r2SCAN meta-GGA run on InVSe2 (P-6m2) finished: elastic constant C11 = 94.1 GPa, elastic constant C12 = 25.3 GPa, elastic constant C13 = 8.8 GPa, elastic constant C33 = 103 GPa, elastic constant C44 = 8.8 GPa
r2SCAN meta-GGA run on In2WO6 (indium tungsten oxide) (P212121) finished: elastic constant C44 = 71.2 GPa, elastic constant C55 = 54.1 GPa, elastic constant C66 = 58.2 GPa
r2SCAN meta-GGA run on Mg3HfTi2N6 (magnesium hafnium titanium nitride) (C2/m) finished: elastic constant C46 = -24.1 GPa
r2SCAN meta-GGA run on NaErO2 (sodium erbium oxide) (C2/c) finished: elastic constant C11 = 216 GPa, elastic constant C12 = 81.7 GPa, elastic constant C13 = 71.3 GPa, elastic constant C22 = 256 GPa, elastic constant C23 = 59.5 GPa, elastic constant C33 = 139 GPa
r2SCAN meta-GGA run on BaP2O6 (P212121) finished: elastic constant C44 = 15.4 GPa, elastic constant C55 = 29.8 GPa, elastic constant C66 = 26.7 GPa
r2SCAN+rVV10 run on Sr3Sb4 (strontium antimonide) (Fdd2) finished: elastic constant C44 = 17.9 GPa, elastic constant C55 = 14.6 GPa, elastic constant C66 = 23.5 GPa
r2SCAN meta-GGA run on Nb7Mo intermetallic (I4/mmm) finished: elastic constant C11 = 209 GPa, elastic constant C12 = 200 GPa, elastic constant C13 = 143 GPa, elastic constant C33 = 264 GPa, elastic constant C44 = 7.0 GPa, elastic constant C66 = 59.5 GPa
r2SCAN meta-GGA run on Zr3Co intermetallic (Cmcm) finished: elastic constant C11 = 176 GPa, elastic constant C12 = 68.3 GPa, elastic constant C13 = 79.0 GPa, elastic constant C22 = 144 GPa, elastic constant C23 = 77.5 GPa, elastic constant C33 = 135 GPa
r2SCAN meta-GGA run on CaYZnAl (P4mm) finished: elastic constant C11 = 73.3 GPa, elastic constant C12 = 32.8 GPa, elastic constant C13 = 39.0 GPa, elastic constant C33 = 74.8 GPa, elastic constant C44 = 47.8 GPa, elastic constant C66 = 52.7 GPa
r2SCAN meta-GGA run on LaSc(BO3)2 (R-3) finished: elastic constant C15 = -20.0 GPa
r2SCAN+rVV10 run on cotunnite-type PbBr2 (Pnma) finished: elastic constant C11 = 38.7 GPa, elastic constant C12 = 25.7 GPa, elastic constant C13 = 15.1 GPa, elastic constant C22 = 43.5 GPa, elastic constant C23 = 22.0 GPa, elastic constant C33 = 38.8 GPa
r2SCAN meta-GGA run on Ag2Mg(SeO3)2 (C2/m) (remark: elastically unstable) finished: elastic constant C46 = -11.4 GPa
r2SCAN meta-GGA run on YNi2IrB (yttrium nickel iridium boride) (P4/mmm) finished: elastic constant C11 = 291 GPa, elastic constant C12 = 117 GPa, elastic constant C13 = 95.7 GPa, elastic constant C33 = 415 GPa, elastic constant C44 = 30.7 GPa, elastic constant C66 = 42.4 GPa
r2SCAN meta-GGA run on BaAlSi (P-6m2) finished: elastic constant C11 = 123 GPa, elastic constant C12 = 31.8 GPa, elastic constant C13 = 21.9 GPa, elastic constant C33 = 82.3 GPa, elastic constant C44 = 37.8 GPa
r2SCAN meta-GGA run on Ba2GaSn3 intermetallic (Cm) finished: elastic constant C44 = 42.9 GPa, elastic constant C55 = 26.2 GPa, elastic constant C66 = 17.3 GPa, elastic constant C15 = -15.7 GPa, elastic constant C25 = 4.6 GPa, elastic constant C35 = -2.2 GPa
r2SCAN+U run on La2CrSbO7 (Imma) finished: elastic constant C11 = 301 GPa, elastic constant C12 = 103 GPa, elastic constant C13 = 124 GPa, elastic constant C22 = 304 GPa, elastic constant C23 = 121 GPa, elastic constant C33 = 276 GPa
r2SCAN meta-GGA run on LaGaOSe2 (Pca21) finished: elastic constant C44 = 32.8 GPa, elastic constant C55 = 31.1 GPa, elastic constant C66 = 32.6 GPa
r2SCAN+rVV10 run on TiTe5 (titanium telluride) (Cm) finished: elastic constant C11 = 49.1 GPa, elastic constant C12 = 19.8 GPa, elastic constant C13 = 6.9 GPa, elastic constant C22 = 88.0 GPa, elastic constant C23 = 9.8 GPa, elastic constant C33 = 31.0 GPa
r2SCAN meta-GGA run on Zr2IrPd intermetallic (P21/m) finished: elastic constant C11 = 229 GPa, elastic constant C12 = 148 GPa, elastic constant C13 = 134 GPa, elastic constant C22 = 244 GPa, elastic constant C23 = 155 GPa, elastic constant C33 = 175 GPa
r2SCAN meta-GGA run on BaCr10S16 (barium chromium sulfide) (P-1) finished: elastic constant C45 = 0.1 GPa, elastic constant C46 = 0.1 GPa, elastic constant C56 = -9.8 GPa
r2SCAN meta-GGA run on AuSnP2 (gold tin phosphide) (C2/m) finished: elastic constant C46 = 0.8 GPa
r2SCAN meta-GGA run on K3Pt2O4 (Cmcm) finished: elastic constant C11 = 87.2 GPa, elastic constant C12 = 21.2 GPa, elastic constant C13 = 21.7 GPa, elastic constant C22 = 64.2 GPa, elastic constant C23 = 35.9 GPa, elastic constant C33 = 88.7 GPa
r2SCAN meta-GGA run on HfRhP (Pnma) finished: elastic constant C11 = 311 GPa, elastic constant C12 = 175 GPa, elastic constant C13 = 143 GPa, elastic constant C22 = 336 GPa, elastic constant C23 = 154 GPa, elastic constant C33 = 389 GPa
r2SCAN meta-GGA run on Mg3Au4Zn2 intermetallic (C2/m) finished: elastic constant C46 = -9.9 GPa
r2SCAN meta-GGA run on Fe4CoIr5 intermetallic (Pmmm) finished: elastic constant C44 = 164 GPa, elastic constant C55 = 102 GPa, elastic constant C66 = 175 GPa
r2SCAN meta-GGA run on SrAg2SiSe2S2 (C2) finished: elastic constant C44 = 17.3 GPa, elastic constant C55 = 10.1 GPa, elastic constant C66 = 20.2 GPa, elastic constant C15 = 0.3 GPa, elastic constant C25 = -2.4 GPa, elastic constant C35 = 2.5 GPa
r2SCAN meta-GGA run on Y4IrSi3 (yttrium iridium silicide) (Pmm2) finished: elastic constant C44 = 52.5 GPa, elastic constant C55 = 45.9 GPa, elastic constant C66 = 76.6 GPa
r2SCAN+U+rVV10 run on CoC2O4·4H2O (P-1) finished: elastic constant C11 = 35.6 GPa, elastic constant C12 = 21.9 GPa, elastic constant C13 = 17.0 GPa, elastic constant C22 = 67.4 GPa, elastic constant C23 = 37.2 GPa, elastic constant C33 = 42.4 GPa
r2SCAN+U run on MnGa2F6 (manganese gallium fluoride) (C2/c) (remark: elastically unstable) finished: elastic constant C44 = 0.9 GPa, elastic constant C55 = 15.5 GPa, elastic constant C66 = 23.3 GPa, elastic constant C15 = 0.4 GPa, elastic constant C25 = 2.1 GPa, elastic constant C35 = 10.3 GPa
r2SCAN meta-GGA run on BiNb2O6 (C2/m) finished: elastic constant C46 = 8.2 GPa
r2SCAN+U run on MnCrV4O12 (manganese chromium vanadium oxide) (P1) finished: elastic constant C11 = 109 GPa, elastic constant C12 = 48.7 GPa, elastic constant C13 = 49.9 GPa, elastic constant C22 = 133 GPa, elastic constant C23 = 32.3 GPa, elastic constant C33 = 120 GPa
r2SCAN+rVV10 run on Rb4SeS (P4/mmm) finished: elastic constant C11 = 26.5 GPa, elastic constant C12 = 13.8 GPa, elastic constant C13 = 12.0 GPa, elastic constant C33 = 28.8 GPa, elastic constant C44 = 6.2 GPa, elastic constant C66 = 8.2 GPa